Simulation summary

## α-tungsten monoboride
r2SCAN results
ε″ (interband, 0.5 eV): 80
ε″ (interband, 0.75 eV): 59
ε″ (interband, 1 eV): 42
ε″ (interband, 1.25 eV): 44
ε″ (interband, 1.5 eV): 33
ε″ (interband, 2 eV): 30

## BaPd$_{2}$In (space group P6$_{3}$/mmc)
r2SCAN results
ε″ (interband, 3 eV): 6.1
ε″ (interband, 5 eV): 4.1

## PdCu2Au3In3 (space group P-62m)
r2SCAN results
ε″ (interband, 3 eV): 10
ε″ (interband, 5 eV): 5.2

## Sc$_{2}$Pd$_{8}$P (space group Immm)
r2SCAN results
ε″ (interband, 0.5 eV): 54
ε″ (interband, 0.75 eV): 31
ε″ (interband, 1 eV): 25
ε″ (interband, 1.25 eV): 24
ε″ (interband, 1.5 eV): 19
ε″ (interband, 2 eV): 19

## BaIn2Sn3 (space group P6/mmm)
r2SCAN results
ε″ (interband, 3 eV): 7.9
ε″ (interband, 5 eV): 2.6

## Pd$_{5}$Sn$_{3}$ (space group Cmmm)
r2SCAN results
ε″ (interband, 0.5 eV): 50
ε″ (interband, 0.75 eV): 32
ε″ (interband, 1 eV): 24
ε″ (interband, 1.25 eV): 20
ε″ (interband, 1.5 eV): 20
ε″ (interband, 2 eV): 15

## V2Ni5Rh2 (space group P-1)
r2SCAN results
ε″ (interband, 0.5 eV): 158
ε″ (interband, 0.75 eV): 103
ε″ (interband, 1 eV): 69
ε″ (interband, 1.25 eV): 53
ε″ (interband, 1.5 eV): 45
ε″ (interband, 2 eV): 39

## YHfGa$_{3}$ (space group Cmcm)
r2SCAN results
ε″ (interband, 3 eV): 13
ε″ (interband, 5 eV): 11

## Y$_{2}$MgAg$_{4}$Al$_{3}$ (space group P$\bar{4}$m2)
r2SCAN results
ε″ (interband, 3 eV): 8.6
ε″ (interband, 5 eV): 6.4

## BaMgAg (space group P$\bar{6}$2m)
r2SCAN results
ε″ (interband, 3 eV): 6.1
ε″ (interband, 5 eV): 2.8

## Ca$_{2}$Pd$_{2}$Au (space group C2/c)
r2SCAN results
ε″ (interband, 3 eV): 8.4
ε″ (interband, 5 eV): 5.7

## NbMnRuGe (space group F$\bar{4}$3m)
r2SCAN results
ε″ (interband, 0.5 eV): 0.03
ε″ (interband, 0.75 eV): 0.23
ε″ (interband, 1 eV): 2.1
ε″ (interband, 1.25 eV): 5.5
ε″ (interband, 1.5 eV): 15
ε″ (interband, 2 eV): 34

## La$_{2}$Zn$_{3}$ (space group Fdd2)
r2SCAN results
ε″ (interband, 0.5 eV): 96
ε″ (interband, 0.75 eV): 74
ε″ (interband, 1 eV): 52
ε″ (interband, 1.25 eV): 42
ε″ (interband, 1.5 eV): 29
ε″ (interband, 2 eV): 20

## Ag$_{2}$Zn$_{9}$Ga (space group P4/mmm)
r2SCAN results
ε″ (interband, 0.5 eV): 157
ε″ (interband, 0.75 eV): 93
ε″ (interband, 1 eV): 53
ε″ (interband, 1.25 eV): 31
ε″ (interband, 1.5 eV): 19
ε″ (interband, 2 eV): 9.2

## Sr3Ni4In2 (space group C2/m)
r2SCAN results
ε″ (interband, 3 eV): 7.4
ε″ (interband, 5 eV): 3.3

## Pd$_{2}$AuAs (space group Cmcm)
r2SCAN results
ε″ (interband, 3 eV): 13
ε″ (interband, 5 eV): 8.0